DFT results

RPBE on rescaled r²SCAN geometries gives the V_N–Ar complex in TaN (space group P-6m2, no. 187) (remark: not checked against measurements; the small cell strains the interstitial, raising its energy; a lower, broken-up form of the interstitial isn't counted) a log10 of the vacancies per host atom needed to trap half of the Ar (100 °C) of -94.3, a log10 of the vacancies per host atom needed to trap half of the Ar (400 °C) of -52.1 and a log10 of the vacancies per host atom needed to trap half of the Ar (800 °C) of -32.5.
HSE06 on r²SCAN geometries predicts that c-BN:Ge (F-43m) with Ge_B on 1.56% of B sites, 1.3×10²¹ cm⁻³ (neutral dopants in a periodic supercell, undoped r2SCAN lattice parameters, without SOC) (remark: not checked against measurements) has a band velocity relative to the undoped band's (corrected for the array's band folding, at the Fermi surface) of 1.01, a spectral weight kept by the unfolded band (at the Fermi surface) of 97 %, a share of the band on Ge (at the Fermi surface) of 6.4 % and a share of the band on the replaced atom before doping (at the Fermi surface) of 0.9 %.
ωB97X-D3(BJ) gives the transition state of the gas-phase protolysis Ti(CH3)Cl3 + N2H4 → Ti(NH2NH)(CH3)Cl2 + HCl (singlet path) a H-Cl distance (forming bond) of 1.59 Å and a H-Cl Mayer bond order (forming bond) of 0.54.
DD-RSH-CAM gives the point defect Ba$_\text{Ge}$ in rutile GeO$_2$ a distance from the Ba atom to its nearest neighbour, O (charge -2) of 2.25 Å and a displacement of the Ba atom from the lattice site (charge -2) of 0.37 Å.
RPBE predicts that TaAl3 (space group I4/mmm) (D022 structure, under a constant hydrostatic tension of 2 GPa, in tension along [100], other stresses relaxed, stress and strain counted from the hydrostatic state) (remark: not checked against measurements; in r2SCAN an instability sets in before the peak) has an ideal tensile strength (first peak of the true stress) of 18.3 GPa and an engineering tensile strain at the peak stress of 13.8 %.
TASK gives S on Si's site with added H near the interface of Si4O5N2 on Si(001) (2.9 Å into the Si from interface 1) (remark: one site in one model; one charge is only metastable; the same calculation in HSE06 missed its lab check) a transition level above valence band of Si (0/-1) of 1.28 eV.
r²SCAN gives antipolar o-ZrO$_2$ (Pbca) with 6.25% of cation sites occupied by Sc and 3.12% by W (zero external stress, random alloy modelled by one Zr$_{29}$Sc$_2$WO$_{64}$ SQS) (remark: not checked against measurements) an energy relative to the polar Pca21 phase of -7.4 meV per formula unit.
HSE06-D3(BJ)//r²SCAN+rVV10 predicts that the etch step *ZrF + HF(g) → *ZrF-F + H (on 1 O), where F is shared with Zr (HF splitting its H-F bond; once the site has reacted with 1 HF) on uncovered monoclinic ZrO$_2$ (-111) (periodic surface cell, 1.33 nm² in area) (remark: not checked against measurements; a higher saddle may lie on the way; the saddle covers only a later part of the step; the saddle covers only part of the step) has a reverse barrier of 0.00 eV.
r²SCAN on HSE06 geometries predicts that the B$_\text{C}$–B$_\text{Si}$ complex in 3C-SiC (3C polytype, charge +1, spin 1/2, about Cs symmetry, nucleus: Si with 3 C at 1.85 to 1.88 Å and 1 B at 1.99 Å, 1.99 Å from the atom with the most spin, mean of 2 alike) (remark: probably depends on the cell's size) has a net spin on the atom (in its Voronoi cell) of 0.040 electrons.
r²SCAN with HSE06 band edges predicts that the point defect Pt$_\text{i}$ in rhombohedral BaTiO$_3$ (space group R3m, no. 160) (at the chemical-potential limit giving the lowest formation energy, Δμ(Pt) = 0 eV (elemental reference)) (remark: not converged with the cell's size; a lower state may be missing; an unsure finite-size correction; not checked against measurements) has a formation energy with Fermi level at valence band top (charge +5) of -1.93 eV.
TASK on r²SCAN geometries gives substitutionally Sb-doped Zn$_2$SnO$_4$ (P$_{4122}$) (6.25% of Zn sites, 1.5×10²¹ cm⁻³) (charge-neutral periodic doping, site bonded to 4 oxygen atoms, cell fixed to the undoped r2SCAN lattice, dopant site symmetry 2, no spin-orbit interaction) (remark: not checked against measurements) a Fermi level above the conduction band edge (undoped host with as many electrons in rigid bands) of 1.286 eV and a density of states at the Fermi level (undoped host with as many electrons in rigid bands) of 2.3e+21 per eV per cm³.
r²SCAN+rVV10 predicts that the etch step NF3(g) → F (on 1 Zn) + F (on 2 Zn) + NF (on 1 O), with the surface's Zn-O formed, and Zn-O parted (NF3 breaking its N-F bond) on bare (10-10)-oriented wurtzite ZnO surface (simulation box with 1.34 nm² in-plane area) (remark: so low a frequency is only rough) has a lower bound on the transition state's imaginary frequency of 111 cm-1.
ωB97M-V//ωB97X-D3(BJ) gives the gas-phase protolysis TiH2CpCl + H2 → TiH3Cp + HCl (remark: this method missed its lab check on transition metals' reaction enthalpies) a reaction enthalpy at 298 K of 199.9 kJ/mol, a Gibbs energy of reaction at 100 °C and 1 bar of 187.4 kJ/mol, a Gibbs energy of reaction at 200 °C and 1 bar of 184.2 kJ/mol, a Gibbs energy of reaction at 300 °C and 1 bar of 181.0 kJ/mol and a Gibbs energy of reaction at 400 °C and 1 bar of 177.9 kJ/mol.
HSE gives the Si$_\text{Hf}$–Si$_\text{Hf}$ complex in monoclinic HfO$_2$ (lowest-energy configuration for each charge state) (remark: the supercell may bias an open shell's anisotropy; not checked against measurements) a lowest principal value of the elastic dipole (positive if it expands the crystal) (charge +1, Fermi level at the valence band top) of -14.9 eV, a middle principal value of the elastic dipole (positive if it expands the crystal) (charge +1, Fermi level at the valence band top) of -3.1 eV and a highest principal value of the elastic dipole (positive if it expands the crystal) (charge +1, Fermi level at the valence band top) of 4.2 eV.
r²SCAN on HSE06 geometries predicts that the point defect Cr$_\text{Hf}$ in HfZrO$_4$ (space group Pc, no. 7) (polar orthorhombic phase, Hf and Zr in alternate (001) planes, charge -1, spin 3/2, about C1 symmetry, nucleus: Cr with 6 O at 1.94 to 2.21 Å, part of the defect and with the most spin) (remark: not checked against measurements) has a quadrupole coupling eQVzz/h of ⁵³Cr of -7.06 MHz.
harmonic transition-state theory on optB88-vdW//rev-vdW-DF2 gives the reaction SiH4* + I* → SiH3* + HI* on Mo/Si-terminated tetragonal MoSi2(110) (remark: the same calculation in rev-vdW-DF2 missed its lab check on barriers) a log10 of the forward rate constant in s⁻¹ (200 °C, per site at unit coverages) of -4.1, a log10 of the forward rate constant in s⁻¹ (300 °C, per site at unit coverages) of -1.2, a log10 of the forward rate constant in s⁻¹ (400 °C, per site at unit coverages) of 0.9 and a log10 of the backward rate constant in s⁻¹ (300 °C, per site at unit coverages) of 9.1.
RPBE on r²SCAN geometries predicts that Os diffusing by the vacancy mechanism in NiAl (space group Pm-3m, no. 221) (replacing nickel, with a nickel-site vacancy as its partner) (remark: not checked against measurements) has a solute-vacancy binding energy (positive if they attract) of 0.04 eV.
one-shot HSE06 on r²SCAN+rVV10 orbitals and geometries gives a free-standing TiO$_2$(110) thin film (rutile, P42/mnm, 6 cation layers) (p(2×1), clean surfaces, 2 Gd on Ti sites plus 1 O vacancy per 38 Å², dopants one cation layer below the surface) (remark: not checked against measurements) a solution energy (taking up bixbyite Gd2O3 and giving off rutile TiO2) of 0.364 eV per Gd.
r²SCAN+rVV10 gives a slab of Pca2_1 Hf$_{0.5}$Zr$_{0.5}$O$_2$(001) in contact on both sides with the Si face of short-circuited CoSi$_2$(001) electrodes (8 cation planes thick, ordered alloy, fluorite-type CoSi2 strained to fit the film, abrupt single-domain model, polarization counted from cubic fluorite, with 1/2 N added for each outermost cation at its top interface, polarized toward the top interface) (remark: not checked against measurements) a mean out-of-plane polar cation-anion offset in the bulk of 0.29 Å.
r²SCAN ΔSCF gives F on O's site next to a vacancy of Be in wurtzite BeO (space group P63mc) (charge -1, atom: F with 3 Be at 1.68 to 1.70 Å, part of the defect) (remark: such values missed their lab check, which had only other elements) a core-level F 1s binding-energy shift (relative to F on O's site at charge +1) of -1.56 eV, an initial-state part of the F 1s shift (relative to F on O's site at charge +1) of -1.86 eV and a final-state (screening) part of the F 1s shift (relative to F on O's site at charge +1) of 0.30 eV.
HSE06 ΔSCF predicts that an O atom (bonded to 2 Hf at 1.89 to 2.01 Å with an angle of 116°; 2.7 Å from the defect's centre; 0.3 Å into the monoclinic HfO2 from the interface) at interstitial H (charge -1; 0.4 Å into the monoclinic HfO2 from the interface) in a stack of m-HfO$_2$(001) on a-SiO$_2$ (remark: atoms' shifts narrowly missed their lab check; one small model of the interface) has a core-level O 1s binding-energy shift (relative to the mean line inside the monoclinic HfO2 without the defect) of -1.27 eV.
r²SCAN with a full core hole gives an O atom (neighbours In at 2.18 Å (which has 6 O), In at 2.23 Å (5 O), In at 2.28 Å (6 O), In at 2.29 Å (6 O)) in non-crystalline In-Zn oxide of metal composition In:Zn = 5:1 (melt-quench model no. 5, without defects, 1 eV smearing, energy calibration from the experimental ZnO peak position) (remark: not checked against measurements; a learned potential made the glass) a peak cross-section of the O K-edge absorption (1st of 3 peaks) of 1.09 Mb, a peak cross-section of the O K-edge absorption (2nd of 3 peaks) of 0.72 Mb and a peak cross-section of the O K-edge absorption (3rd of 3 peaks) of 0.38 Mb.
LAK on r²SCAN geometries predicts that a Zn atom (bonded to 4 O; 2.52 Å from the defect) at interstitial H (charge -1; as a hydroxyl; nearest metals Ga at 2.3 Å, Zn at 2.5 Å, Ga at 2.7 Å, Zn at 2.8 Å and Ga at 2.9 Å) in non-crystalline Ga-Zn oxide of metal composition Ga:Zn = 2:1 (remark: such values missed their lab check; a learned potential made the glass; metals trap two of the electrons; the sign means little, as η is near 1) has a quadrupole coupling C_Q of ⁶⁷Zn of -22.6 MHz.
PBEsol (partly with r²SCAN force constants) + T-matrix and Boltzmann transport predicts that the point defect Co$_\text{i}$ in Ge-I (charge state +1, 2 unpaired electrons, free-carrier scattering neglected, defect concentration 1 × 10²⁰ cm⁻³) (remark: the same calculation in r2SCAN missed its lab check on dopants that give free carriers; leaves out scattering by the defect's spin or reorientation; the host's gap nearly or wholly closes in this functional; sensitive to a small gap between the defect's levels) has a mean phonon-defect scattering rate from the force-constant change alone (0.5 THz) of 0.023 ns⁻¹, a mean phonon-defect scattering rate from the force-constant change alone (1 THz) of 0.43 ns⁻¹, a mean phonon-defect scattering rate from the force-constant change alone (1.5 THz) of 7.6 ns⁻¹, a mean phonon-defect scattering rate from the force-constant change alone (2 THz) of 53 ns⁻¹, a mean phonon-defect scattering rate from the force-constant change alone (3 THz) of 42 ns⁻¹ and a mean phonon-defect scattering rate from the force-constant change alone (4 THz) of 12 ns⁻¹.